DFT results

A two-dimensional structure of TiSSe (uniaxial strain of +2.4% in the sheet plane, transverse to the shortest primitive vector, no Poisson relaxation) was studied in PBEsol, where its work function equals 5.51 eV.

A two-dimensional structure of elemental silicon was studied in r²SCAN+D4 (remark: doubtful), where its work function equals 4.68 eV.

A two-dimensional structure of HfVTe4 was studied in PBE, where its work function equals 4.76 eV.

Within PBEsol, a two-dimensional structure of HfPtSe2Te2 (-0.75% in-plane biaxial strain) (remark: doubtful) is found to have a work function of 4.63 eV.

Within PBE, a two-dimensional structure of HfSnSe4 (εxx = +2%, other strain components zero, x ∥ shortest lattice vector) is found to have a work function of 5.98 eV.

Within PBE, a two-dimensional structure of NbNBr (remark: doubtful) is found to have a work function of 4.72 eV.

Within r²SCAN+rVV10, a two-dimensional structure of Mo2ReS3Se3 (-0.75% in-plane biaxial strain) (remark: doubtful) is found to have a work function of 4.14 eV.

Within PBE, a sheet of NbMoO4 (+1.2% biaxial strain in its plane) is found to have a work function of 7.74 eV.

Within PBE, a two-dimensional structure of ordered VS1.5Se0.5 (constrained to the Sn2S3Se lattice) is found to have a work function of 5.58 eV.

A two-dimensional structure of molybdenum(IV) sulfide was studied in r2SCAN, where its work function equals 6.00 eV.

A two-dimensional structure of AuInSe2 was studied in r2SCAN (remark: doubtful), where its work function equals 4.46 eV.

A two-dimensional structure of zirconium pentatelluride was studied in LDA (remark: doubtful), where its work function equals 4.66 eV.

Within PBEsol, a two-dimensional structure of HfSnS2Se2 (remark: doubtful) is found to have a work function of 5.82 eV.

A two-dimensional structure of TaSnS3Se (+1% in-plane biaxial strain) was studied in PBEsol, where its work function equals 5.40 eV.

Within HSE03, a two-dimensional structure of ferrous iodide (+2.4% in-plane biaxial strain) (remark: doubtful: this k-mesh is coarse for a metal) is found to have a work function of 5.32 eV.

Within LDA, a sheet of AgBiPCl (-1% biaxial strain in its plane) (remark: doubtful) is found to have a work function of 3.95 eV.

Within r2SCAN, a two-dimensional structure of MoReS2Se2 (remark: doubtful) is found to have a work function of 4.81 eV.

A two-dimensional structure of niobium(IV) selenide (+1% in-plane uniaxial strain perpendicular to the shortest lattice vector) was studied in PBE, where its work function equals 5.54 eV.

A sheet of TaSe2 was studied in r2SCAN, where its work function equals 5.49 eV.

A two-dimensional structure of ordered Hf0.5Ti0.5Se2 was studied in AM05, where its work function equals 5.25 eV.

Within AM05, a two-dimensional structure of TaAsCl (εxx = +3.2%, other strain components zero, x ∥ shortest lattice vector) (remark: doubtful) is found to have a work function of 5.14 eV.

A two-dimensional structure of SnMoSe4 (constrained to the SnMoS4 lattice) was studied in LDA, where its work function equals 5.24 eV.

Within MS2, a two-dimensional structure of tantalum(IV) sulfide is found to have a work function of 5.15 eV.

Within PBE, a two-dimensional structure of ReSTe (remark: doubtful) is found to have a work function of 4.55 eV.

A sheet of NiO (+1.6% uniaxial strain in its plane, at right angles to a shortest lattice vector) was studied in revPBE, where its work function equals 4.77 eV.

A two-dimensional structure of cobalt dibromide was studied in LDA (remark: doubtful), where its work function equals 4.90 eV.

Within r2SCAN, a sheet of TaMoSe4 (-2% uniaxial strain in its plane, at right angles to a shortest lattice vector) is found to have a work function of 5.57 eV.

Within revPBE, a two-dimensional structure of ordered Ta0.5Nb0.5S2 is found to have a work function of 5.90 eV.

Within PBEsol, a two-dimensional structure of ReTeSe is found to have a work function of 4.12 eV.

A two-dimensional structure of zinc aluminum selenide was studied in WC (remark: doubtful), where its work function equals 3.10 eV.

Within PBEsol, a two-dimensional structure of cobalt dichloride (εxx = +1.5%, other strain components zero, x ∥ shortest lattice vector) is found to have a work function of 6.04 eV.

A two-dimensional structure of InBiPBr (+1% in-plane biaxial strain) was studied in PBEsol, where its work function equals 4.81 eV.